Computed values

orthorhombic YScB4 (yttrium scandium boride) (Pmmm, #47), superlattice with a 1 + 1 repeat; DFT-r2SCAN; density 4.401 g/cm³; mean distance to the nearest neighbour 2.084 Å; lattice constant a 3.220 Å; lattice constant b 3.704 Å; lattice constant c 5.604 Å; mean distance from Sc to its 12 nearest neighbours 2.603 Å
rhombohedral BaHfLaO6Sc (R3, #146); DFT-r2SCAN; density 6.517 g/cm³; mean distance to the nearest neighbour 2.153 Å; lattice constant a 5.706 Å; lattice constant c 16.15 Å; mean distance from La to its 6 nearest neighbours 2.440 Å; mean distance from Sc to its 6 nearest neighbours 2.142 Å